DFT results

silicon (001) (clean, 2x1 reconstruction), band of the Ge-H stretch of GeH bonded to three Si (one mode per cell) at the reacting site after the step GeH4(g) → GeH3* + H* (at neighbouring atoms of two dimers in one row (bare Ge and bare Ge)), 2.4 nm² per periodic cell / r2SCAN+rVV10 (remark: the product may have lower forms) / mean length of the stretching bonds 1.542 Å / Cartesian force constant between the bond's two atoms (along the bond) 14.8 eV/Å²
α-cristobalite SiO2(101) with 4.9 single silanols per nm², band of the O-H stretch of OH bonded to Hf (the highest in wavenumber of 3 such; one mode per cell) at the reacting site before the step Hf-O-H* + SiCl4 → Hf-O-SiCl3* + HCl (earlier: HfCl4 binds at O-H and loses Cl as HCl, then H2O replaces the grafted group's Cl with OH, releasing HCl (three times)), 1.6 nm² cell / r2SCAN+rVV10 / mean length of the stretching bonds 0.954 Å / Cartesian force constant between the bond's two atoms (along the bond) 53.3 eV/Å²
β-Si3N4(0001) with 6.0 NH2 and 6.0 NH per nm², band of the symmetric N-H stretch of hydrogen-bonded NH2 bonded to two Si (one mode per cell) at the reacting site after the step N-MoCl4* + NH3 → N-MoCl3(NH2)* + HCl (earlier: MoCl5 binds at N-H and loses Cl as HCl; one surface proton had also moved), 1.5 nm² cell / rev-vdW-DF2 (remark: the product may have lower forms) / mean length of the stretching bonds 1.059 Å
otherwise H-covered 3C-SiC(001)-2×1, band of the Si-C stretch of CH bonded to C and Si (mixed with the motion of the slab's own bonds; 2 modes per cell) at the reacting site after the step C2H2(g) → C2H2* (at the two atoms of one dimer (bare Si and bare Si)), 1.5 nm² per periodic cell / DFT-PBEsol (remark: the product may have lower forms) / mean length of the stretching bonds 1.904 Å
otherwise H-covered Ge(110), band of the symmetric Si-H stretch of SiH3 bonded to Ge (one mode per cell) at the reacting site before the step SiH3* → SiH* + H2(g) (at two bonded surface atoms (Ge-SiH3 and Ge-H)), 1.4 nm² cell / rev-vdW-DF2 / mean length of the stretching bonds 1.497 Å
hydroxylated α-Al2O3(0001), with 15.3 bridging OH per nm², band of the O-H stretch of OH bonded to two Al (the lower in wavenumber of 2 such; 3 modes per cell) at the reacting site before the step O-H* + MoF6 → O-MoF5* + HF, 1.4 nm² cell / rev-vdW-DF2 / mean length of the stretching bonds 0.972 Å